Relaxed structures from a DFT study of Si3H8 adsorbed on Ni/Si-terminated NiSi(111) precovered with 2.6 PF3 per nm²

They can include metastable forms and reference structures, such as a clean host or a free molecule. Learned potentials proposed many of the starting structures, and made any amorphous part.

A slab (F9H8Ni42P3Si51), relaxed in rev-vdW-DF2 with the first 51 atoms held:
113
Lattice="12.2077 0 0 -3.6401 9.4845 0 0 0 27.5" pbc="T T F"
Si 10.925 0.632 6
Si 5.643 3.794 6
Si 0.36 6.955 6
Ni 10.224 2.833 6.214
Ni 4.942 5.995 6.214
Ni -0.341 9.156 6.214
Si 5.426 0.475 6.349
Si 0.144 3.637 6.349
Si 7.069 6.798 6.349
Si 1.746 1.488 6.425
Si 8.671 4.65 6.425
Si 3.389 7.811 6.425
Ni 3.874 2.291 6.56
Ni -1.409 5.453 6.56
Ni 5.516 8.614 6.56
Si 8.455 1.331 6.774
Si 3.172 4.492 6.774
Si -2.11 7.654 6.774
Ni 6.365 2.25 7.511
Ni 1.083 5.412 7.511
Ni 8.008 8.573 7.511
Ni -0.119 1.743 7.78
Ni 6.806 4.905 7.78
Ni 1.523 8.066 7.78
Si 9.998 2.662 8.517
Si 4.716 5.824 8.517
Si -0.567 8.985 8.517
Ni 2.372 1.702 8.731
Ni 9.297 4.863 8.731
Ni 4.015 8.025 8.731
Si 6.102 0.357 8.942
Si 4.499 2.505 8.866
Si 0.82 3.518 8.942
Si -0.783 5.667 8.866
Si 7.745 6.68 8.942
Si 6.142 8.828 8.866
Ni 8.229 1.16 9.077
Ni 2.947 4.321 9.077
Ni -2.336 7.483 9.077
Si 0.603 0.2 9.291
Si 7.528 3.361 9.291
Si 2.246 6.522 9.291
Ni 10.721 1.119 10.028
Ni 5.438 4.28 10.028
Ni 0.156 7.441 10.028
Ni 4.236 0.612 10.296
Ni -1.046 3.773 10.296
Ni 5.879 6.934 10.296
Si 2.147 1.531 11.033
Si 9.072 4.692 11.033
Si 3.789 7.854 11.033
Ni 6.706 0.575 11.232
Ni 1.445 3.723 11.22
Ni 8.376 6.886 11.207
Si 8.861 1.352 11.388
Si 5.153 2.402 11.398
Si 3.575 4.541 11.407
Si -0.101 5.537 11.437
Si -1.694 7.704 11.385
Si 6.818 8.7 11.436
Ni 0.386 0.013 11.567
Ni 7.307 3.163 11.558
Ni 2.028 6.342 11.577
Si 1.32 8.551 11.838
Si -0.302 2.229 11.858
Si 6.624 5.4 11.88
Ni 9.812 3.142 12.548
Ni 2.852 0.005 12.551
Ni 4.45 6.276 12.666
Ni 3.299 2.663 12.82
Ni -1.987 5.805 12.793
Ni 4.919 8.927 12.793
Si 6.605 0.368 13.592
Ni 5.784 2.502 13.604
Si 1.277 3.491 13.595
Si 8.246 6.7 13.578
Ni 0.443 5.73 13.658
Ni 7.377 8.864 13.655
Si 0.947 0.062 13.905
Si 7.902 3.139 13.87
Si 9.479 1.216 13.958
Si 4.397 4.287 14.006
Si 2.543 6.492 13.956
Si -1.101 7.587 13.991
Si 4.144 1.058 14.177
Ni -0.519 1.924 14.205
Si -1.117 4.203 14.188
Ni 6.567 5.082 14.236
Si 5.819 7.348 14.217
Ni 1.077 8.321 14.171
H 2.442 7.873 14.89
H 3.625 1.183 15.858
P 3.119 5.043 15.853
Si 0.499 9.139 16.248
P -0.589 1.9 16.307
P 7.071 5.059 16.295
H 7.098 0.785 16.616
F 1.742 5.384 16.63
F 3.27 3.678 16.718
F 8.594 4.806 16.654
F 4.078 5.948 16.755
H -2.404 7.827 16.887
F 11.584 0.492 17.026
F 0.596 2.534 17.133
F 10.423 2.558 17.107
F 6.881 6.324 17.222
F 6.445 3.97 17.252
Si 6.037 0.24 17.522
Si -1.222 8.33 17.644
H 2.888 8.452 18.133
H -0.566 7.192 18.359
H 5.726 1.227 18.596
H -1.635 9.372 18.629

A slab (F9H8Ni42P3Si51), relaxed in rev-vdW-DF2 with the first 51 atoms held:
113
Lattice="12.2077 0 0 -3.6401 9.4845 0 0 0 27.5" pbc="T T F"
Si 10.925 0.632 6
Si 5.643 3.794 6
Si 0.36 6.955 6
Ni 10.224 2.833 6.214
Ni 4.942 5.995 6.214
Ni -0.341 9.156 6.214
Si 5.426 0.475 6.349
Si 0.144 3.637 6.349
Si 7.069 6.798 6.349
Si 1.746 1.488 6.425
Si 8.671 4.65 6.425
Si 3.389 7.811 6.425
Ni 3.874 2.291 6.56
Ni -1.409 5.453 6.56
Ni 5.516 8.614 6.56
Si 8.455 1.331 6.774
Si 3.172 4.492 6.774
Si -2.11 7.654 6.774
Ni 6.365 2.25 7.511
Ni 1.083 5.412 7.511
Ni 8.008 8.573 7.511
Ni -0.119 1.743 7.78
Ni 6.806 4.905 7.78
Ni 1.523 8.066 7.78
Si 9.998 2.662 8.517
Si 4.716 5.824 8.517
Si -0.567 8.985 8.517
Ni 2.372 1.702 8.731
Ni 9.297 4.863 8.731
Ni 4.015 8.025 8.731
Si 6.102 0.357 8.942
Si 4.499 2.505 8.866
Si 0.82 3.518 8.942
Si -0.783 5.667 8.866
Si 7.745 6.68 8.942
Si 6.142 8.828 8.866
Ni 8.229 1.16 9.077
Ni 2.947 4.321 9.077
Ni -2.336 7.483 9.077
Si 0.603 0.2 9.291
Si 7.528 3.361 9.291
Si 2.246 6.522 9.291
Ni 10.721 1.119 10.028
Ni 5.438 4.28 10.028
Ni 0.156 7.441 10.028
Ni 4.236 0.612 10.296
Ni -1.046 3.773 10.296
Ni 5.879 6.934 10.296
Si 2.147 1.531 11.033
Si 9.072 4.692 11.033
Si 3.789 7.854 11.033
Ni 6.723 0.559 11.208
Ni 1.432 3.726 11.227
Ni 8.361 6.883 11.226
Si 8.866 1.376 11.395
Si 5.171 2.374 11.444
Si 3.58 4.535 11.383
Si -0.121 5.55 11.432
Si -1.701 7.697 11.398
Si 6.804 8.701 11.443
Ni 0.382 0 11.564
Ni 7.306 3.161 11.562
Ni 2.026 6.324 11.565
Si -0.322 2.218 11.86
Si 6.604 5.381 11.858
Si 1.323 8.545 11.859
Ni 2.874 0.001 12.58
Ni 9.774 3.16 12.59
Ni 4.512 6.32 12.572
Ni 3.272 2.637 12.785
Ni -2.014 5.813 12.807
Ni 4.904 8.976 12.791
Si 6.546 0.373 13.576
Si 1.297 3.503 13.605
Ni 0.454 5.715 13.646
Si 8.181 6.666 13.609
Ni 5.71 2.566 13.665
Ni 7.357 8.874 13.654
Si 0.927 0.042 13.89
Si 7.833 3.249 13.909
Si 4.162 4.409 13.95
Si 2.58 6.403 13.899
Si 9.441 1.245 13.989
Si -1.094 7.571 13.983
Ni -0.525 1.934 14.213
Si -1.102 4.203 14.165
Ni 6.373 5.12 14.197
Ni 1.124 8.277 14.202
Si 4.121 1.089 14.269
Si 5.748 7.423 14.259
P -0.379 1.827 16.307
P 6.271 5.246 16.3
P 1.307 8.379 16.303
H 9.535 4.698 16.352
H -1.986 6.981 16.73
F 2.438 9.297 16.917
F 12.043 0.415 16.983
F 0.792 2.597 17.038
F 4.906 5.555 17.039
F 6.669 3.97 17.15
F 7.167 6.296 17.08
F 1.659 7.055 17.093
F 10.64 2.305 17.242
H -0.455 5.159 17.198
F 0.117 8.852 17.233
Si -1.884 5.589 17.277
H 8.355 2.494 19.265
Si 9.568 5.43 19.499
H 8.282 6.176 19.645
H 10.606 2.5 20.187
Si 9.29 3.204 20.186
H -1.613 6.102 20.358
H 8.727 3.173 21.569

A slab (F9H8Ni42P3Si51), relaxed in rev-vdW-DF2 with the first 51 atoms held:
113
Lattice="12.2077 0 0 -3.6401 9.4845 0 0 0 27.5" pbc="T T F"
Si 10.925 0.632 6
Si 5.643 3.794 6
Si 0.36 6.955 6
Ni 10.224 2.833 6.214
Ni 4.942 5.995 6.214
Ni -0.341 9.156 6.214
Si 5.426 0.475 6.349
Si 0.144 3.637 6.349
Si 7.069 6.798 6.349
Si 1.746 1.488 6.425
Si 8.671 4.65 6.425
Si 3.389 7.811 6.425
Ni 3.874 2.291 6.56
Ni -1.409 5.453 6.56
Ni 5.516 8.614 6.56
Si 8.455 1.331 6.774
Si 3.172 4.492 6.774
Si -2.11 7.654 6.774
Ni 6.365 2.25 7.511
Ni 1.083 5.412 7.511
Ni 8.008 8.573 7.511
Ni -0.119 1.743 7.78
Ni 6.806 4.905 7.78
Ni 1.523 8.066 7.78
Si 9.998 2.662 8.517
Si 4.716 5.824 8.517
Si -0.567 8.985 8.517
Ni 2.372 1.702 8.731
Ni 9.297 4.863 8.731
Ni 4.015 8.025 8.731
Si 6.102 0.357 8.942
Si 4.499 2.505 8.866
Si 0.82 3.518 8.942
Si -0.783 5.667 8.866
Si 7.745 6.68 8.942
Si 6.142 8.828 8.866
Ni 8.229 1.16 9.077
Ni 2.947 4.321 9.077
Ni -2.336 7.483 9.077
Si 0.603 0.2 9.291
Si 7.528 3.361 9.291
Si 2.246 6.522 9.291
Ni 10.721 1.119 10.028
Ni 5.438 4.28 10.028
Ni 0.156 7.441 10.028
Ni 4.236 0.612 10.296
Ni -1.046 3.773 10.296
Ni 5.879 6.934 10.296
Si 2.147 1.531 11.033
Si 9.072 4.692 11.033
Si 3.789 7.854 11.033
Ni 1.447 3.728 11.234
Ni 8.354 6.887 11.212
Ni 6.71 0.565 11.251
Si 8.866 1.359 11.408
Si 5.154 2.396 11.412
Si 3.592 4.552 11.408
Si -0.103 5.541 11.449
Si -1.712 7.679 11.388
Ni 7.298 3.151 11.55
Si 6.801 8.7 11.451
Ni 0.363 0.004 11.559
Ni 2.03 6.328 11.557
Si 1.321 8.534 11.848
Si -0.304 2.225 11.868
Si 6.622 5.383 11.871
Ni -0.807 9.457 12.533
Ni 9.804 3.151 12.569
Ni 4.509 6.33 12.568
Ni 3.284 2.676 12.797
Ni -1.995 5.801 12.801
Ni 4.914 8.945 12.819
Si 6.562 0.336 13.622
Si 1.329 3.549 13.622
Si 8.217 6.702 13.577
Ni 5.709 2.518 13.652
Ni 0.515 5.752 13.678
Ni 7.338 8.838 13.684
Si 7.845 3.085 13.844
Si 0.91 0.054 13.88
Si 9.494 1.222 13.989
Si 4.264 4.415 14.007
Si 2.664 6.441 13.981
Si -1.111 7.565 13.998
Si 4.071 1.033 14.125
Si -1.06 4.226 14.142
Ni -0.5 1.96 14.228
Ni 6.53 5.068 14.224
Ni 1.118 8.293 14.18
Si 5.697 7.329 14.298
H 3.294 1.031 15.634
H 1.436 7.955 15.683
P 3.973 7.044 16.085
P 7.315 5.084 16.205
P -0.38 1.93 16.333
Si 0.468 9.176 16.288
F 8.777 4.479 16.397
F 3.975 8.556 16.619
H 6.663 1.553 16.969
F 1.054 2.025 17.008
F 7.613 6.44 16.965
F 2.67 6.633 16.994
H -2.609 8.435 17.026
F 11.315 0.648 17.101
H -1.027 6.566 17.119
F -1.091 3.012 17.241
F 4.925 6.361 17.178
F 6.641 4.279 17.384
Si -1.243 8.013 17.426
Si 5.478 1.008 17.687
H 4.613 2.124 18.176
H 5.901 0.161 18.839
H -1.051 8.26 18.89

A slab (F9H8Ni42P3Si51), relaxed in rev-vdW-DF2 with the first 51 atoms held:
113
Lattice="12.2077 0 0 -3.6401 9.4845 0 0 0 27.5" pbc="T T F"
Si 10.925 0.632 6
Si 5.643 3.794 6
Si 0.36 6.955 6
Ni 10.224 2.833 6.214
Ni 4.942 5.995 6.214
Ni -0.341 9.156 6.214
Si 5.426 0.475 6.349
Si 0.144 3.637 6.349
Si 7.069 6.798 6.349
Si 1.746 1.488 6.425
Si 8.671 4.65 6.425
Si 3.389 7.811 6.425
Ni 3.874 2.291 6.56
Ni -1.409 5.453 6.56
Ni 5.516 8.614 6.56
Si 8.455 1.331 6.774
Si 3.172 4.492 6.774
Si -2.11 7.654 6.774
Ni 6.365 2.25 7.511
Ni 1.083 5.412 7.511
Ni 8.008 8.573 7.511
Ni -0.119 1.743 7.78
Ni 6.806 4.905 7.78
Ni 1.523 8.066 7.78
Si 9.998 2.662 8.517
Si 4.716 5.824 8.517
Si -0.567 8.985 8.517
Ni 2.372 1.702 8.731
Ni 9.297 4.863 8.731
Ni 4.015 8.025 8.731
Si 6.102 0.357 8.942
Si 4.499 2.505 8.866
Si 0.82 3.518 8.942
Si -0.783 5.667 8.866
Si 7.745 6.68 8.942
Si 6.142 8.828 8.866
Ni 8.229 1.16 9.077
Ni 2.947 4.321 9.077
Ni -2.336 7.483 9.077
Si 0.603 0.2 9.291
Si 7.528 3.361 9.291
Si 2.246 6.522 9.291
Ni 10.721 1.119 10.028
Ni 5.438 4.28 10.028
Ni 0.156 7.441 10.028
Ni 4.236 0.612 10.296
Ni -1.046 3.773 10.296
Ni 5.879 6.934 10.296
Si 2.147 1.531 11.033
Si 9.072 4.692 11.033
Si 3.789 7.854 11.033
Ni 6.717 0.557 11.229
Ni 1.445 3.721 11.213
Ni 8.352 6.894 11.238
Si 8.864 1.367 11.401
Si 5.16 2.38 11.439
Si 3.587 4.542 11.404
Si -0.11 5.535 11.438
Si -1.705 7.693 11.38
Si 6.802 8.717 11.422
Ni 0.381 0.001 11.566
Ni 7.308 3.155 11.558
Ni 2.021 6.326 11.561
Si -0.314 2.225 11.859
Si 6.609 5.373 11.866
Si 1.321 8.542 11.856
Ni 9.802 3.155 12.576
Ni 4.488 6.326 12.586
Ni -0.77 9.477 12.571
Ni 3.271 2.656 12.795
Ni -2.005 5.787 12.784
Ni 4.914 8.964 12.802
Si 6.536 0.325 13.612
Ni 5.715 2.538 13.646
Si 1.28 3.524 13.587
Si 8.232 6.659 13.609
Ni 7.378 8.851 13.645
Ni 0.436 5.715 13.657
Si 0.937 0.067 13.892
Si 7.856 3.143 13.874
Si 2.557 6.405 13.912
Si -1.121 7.559 13.938
Si 9.485 1.226 13.98
Si 4.188 4.413 14.013
Ni -0.508 1.939 14.204
Si -1.143 4.23 14.245
Ni 6.445 5.083 14.231
Si 5.809 7.337 14.161
Ni 1.082 8.27 14.193
Si 4.103 1.099 14.264
H 4.864 7.586 15.861
P -0.357 2.038 16.304
P 6.93 4.826 16.255
P 0.85 8.424 16.279
F 8.438 5.003 16.709
H 8.144 0.307 16.769
H 3.222 5.026 16.926
F 0.681 3.038 16.958
F 6.652 3.436 16.952
F -0.518 8.85 16.957
F 0.091 0.74 17.092
F 1.072 7.105 17.139
Si 5.055 8.453 17.142
F 1.799 9.368 17.129
F 10.603 2.397 17.212
H 6.535 8.551 17.279
F 6.309 5.733 17.418
Si 3.288 5.181 18.415
H 4.249 4.175 18.954
H 1.939 4.939 19.002
Si 4.034 7.351 18.965
H 2.916 8.206 19.463
H 5.08 7.282 20.033

A slab (F9H8Ni42P3Si51), relaxed in rev-vdW-DF2 with the first 51 atoms held:
113
Lattice="12.2077 0 0 -3.6401 9.4845 0 0 0 27.5" pbc="T T F"
Si 10.925 0.632 6
Si 5.643 3.794 6
Si 0.36 6.955 6
Ni 10.224 2.833 6.214
Ni 4.942 5.995 6.214
Ni -0.341 9.156 6.214
Si 5.426 0.475 6.349
Si 0.144 3.637 6.349
Si 7.069 6.798 6.349
Si 1.746 1.488 6.425
Si 8.671 4.65 6.425
Si 3.389 7.811 6.425
Ni 3.874 2.291 6.56
Ni -1.409 5.453 6.56
Ni 5.516 8.614 6.56
Si 8.455 1.331 6.774
Si 3.172 4.492 6.774
Si -2.11 7.654 6.774
Ni 6.365 2.25 7.511
Ni 1.083 5.412 7.511
Ni 8.008 8.573 7.511
Ni -0.119 1.743 7.78
Ni 6.806 4.905 7.78
Ni 1.523 8.066 7.78
Si 9.998 2.662 8.517
Si 4.716 5.824 8.517
Si -0.567 8.985 8.517
Ni 2.372 1.702 8.731
Ni 9.297 4.863 8.731
Ni 4.015 8.025 8.731
Si 6.102 0.357 8.942
Si 4.499 2.505 8.866
Si 0.82 3.518 8.942
Si -0.783 5.667 8.866
Si 7.745 6.68 8.942
Si 6.142 8.828 8.866
Ni 8.229 1.16 9.077
Ni 2.947 4.321 9.077
Ni -2.336 7.483 9.077
Si 0.603 0.2 9.291
Si 7.528 3.361 9.291
Si 2.246 6.522 9.291
Ni 10.721 1.119 10.028
Ni 5.438 4.28 10.028
Ni 0.156 7.441 10.028
Ni 4.236 0.612 10.296
Ni -1.046 3.773 10.296
Ni 5.879 6.934 10.296
Si 2.147 1.531 11.033
Si 9.072 4.692 11.033
Si 3.789 7.854 11.033
Ni 6.713 0.566 11.232
Ni 1.437 3.721 11.228
Ni 8.366 6.881 11.208
Si 8.862 1.374 11.382
Si 5.161 2.391 11.428
Si 3.582 4.537 11.4
Si -0.119 5.538 11.448
Si -1.7 7.693 11.395
Si 6.814 8.696 11.44
Ni 7.309 3.163 11.562
Ni 2.024 6.322 11.564
Ni -3.258 9.483 11.561
Si -0.32 2.219 11.856
Si 6.606 5.384 11.859
Si 1.321 8.539 11.863
Ni 9.797 3.159 12.575
Ni 4.518 6.325 12.582
Ni -0.793 9.479 12.584
Ni 3.268 2.653 12.809
Ni -2.018 5.809 12.794
Ni 4.917 8.956 12.781
Si 6.585 0.336 13.611
Ni 5.741 2.548 13.64
Si 1.254 3.502 13.613
Si 8.19 6.694 13.576
Ni 0.434 5.714 13.661
Ni 7.352 8.883 13.657
Si 0.908 0.083 13.908
Si 9.443 1.244 13.942
Si 7.864 3.241 13.892
Si 2.571 6.37 13.89
Si 4.195 4.412 13.983
Si -1.126 7.565 13.989
Si 4.182 1.035 14.144
Ni -0.555 1.954 14.193
Ni 6.416 5.115 14.204
Ni 1.116 8.259 14.223
Si -1.168 4.258 14.271
Si 5.759 7.412 14.275
H 2.765 1.509 16.317
P -0.712 1.988 16.294
P 6.622 5.24 16.303
P 1.262 8.194 16.32
H 4.888 2.471 16.896
F 7.659 6.271 16.906
F 10.142 2.372 17.019
H 2.883 3.832 16.998
F 1.631 6.825 17.015
F 2.334 9.103 17.045
F 11.754 0.628 17.06
F 7.127 3.964 17.089
F 0.246 2.902 17.166
F 5.398 5.586 17.247
F 0.025 8.55 17.247
Si 3.44 2.472 17.267
H -2.503 8.904 19.175
Si 3.242 1.778 19.507
H 4.415 0.89 19.782
H 0.082 1.493 19.896
Si 1.279 0.618 20.053
H 3.382 2.995 20.368
H 1.363 0.171 21.475
